crystal & space group & case & method & remark & result \\
\hline
hexagonal CdSe & #186 & hexagonal wurtzite, shear plane (0001), shear direction [2-1-10], cell otherwise free to deform & r2SCAN & - & minimum eigenvalue of the acoustic tensor at 24.5% shear strain 3.0 GPa \\
SiC & F-43m & in shear on (110) along [001], other stresses relaxed & r2SCAN & - & minimum eigenvalue of the acoustic tensor at 24.5% shear strain 45.9 GPa \\
hexagonal Co & #194 & sheared along [2-1-10] on (0001), cell otherwise free to relax & PBEsol & past the first instability in PBEsol & minimum eigenvalue of the acoustic tensor at 12.2% shear strain -87.0 GPa; minimum eigenvalue of the acoustic tensor at 14% shear strain -275.0 GPa \\
cubic CeO$_2$ & #225 & C1 (fluorite) structure, fully relaxed tensile deformation in the [100] direction & r2SCAN & run without spin, though a magnetic state lies lower at the highest stress; past the first instability in r2SCAN & ρv² of the slowest elastic wave at 7.5% elongation 20.0 GPa; ρv² of the slowest elastic wave at 10% elongation 7.8 GPa; ρv² of the slowest elastic wave at 15% elongation -16.2 GPa; ρv² of the slowest elastic wave at 25% elongation -58.1 GPa; ρv² of the slowest elastic wave at 37.5% elongation -93.6 GPa \\
cubic NiSi$_2$ & #225 & C1 (fluorite) structure, fully relaxed tensile deformation in the [111] direction & r2SCAN & past the first instability in r2SCAN & ρv² of the slowest elastic wave at 27.5% elongation 10.6 GPa \\
cubic ZnSe & #216 & tensile loading in the [111] direction, uniaxial stress state & r2SCAN & - & ρv² of the slowest elastic wave at 12.5% elongation 12.8 GPa \\
orthorhombic Cu$_3$Sn & #59 & Strukturbericht D0_a, b < c < a setting, shearing along [010] on (001), other stresses held at zero & r2SCAN & - & minimum eigenvalue of the acoustic tensor at 12.2% shear strain 2.4 GPa \\
cubic PtAl$_2$ & #225 & fluorite phase, (111)[11-2] shear deformation with the remaining strain components free to relax & r2SCAN & past the first instability in r2SCAN & minimum eigenvalue of the acoustic tensor at 17.5% shear strain -2.5 GPa; minimum eigenvalue of the acoustic tensor at 21% shear strain -15.1 GPa; minimum eigenvalue of the acoustic tensor at 31.5% shear strain -13.4 GPa \\
hexagonal Ge$_3$N$_4$ & #176 & β-Si$_3$N$_4$ structure, uniaxial tensile stress along [0001] & r2SCAN & - & ρv² of the slowest elastic wave at 17.5% elongation 27.0 GPa \\
Pd2Al3 & P-3m1 & D513 structure, in tension along [2-1-10], other stresses relaxed & r2SCAN & past the first instability in r2SCAN & ρv² of the slowest elastic wave at 15% elongation 16.3 GPa; ρv² of the slowest elastic wave at 17.5% elongation 6.5 GPa \\
tetragonal Pt$_2$Si & #139 & sheared along [100] on (011), cell otherwise free to relax & r2SCAN & - & minimum eigenvalue of the acoustic tensor at 8.3% shear strain 17.7 GPa \\
cubic TaC & #225 & tensile loading in the [111] direction, uniaxial stress state & r2SCAN & past the first instability in r2SCAN & ρv² of the slowest elastic wave at 12.5% elongation 116.9 GPa; ρv² of the slowest elastic wave at 15% elongation 83.3 GPa; ρv² of the slowest elastic wave at 17.5% elongation 51.0 GPa; ρv² of the slowest elastic wave at 27.5% elongation -64.3 GPa \\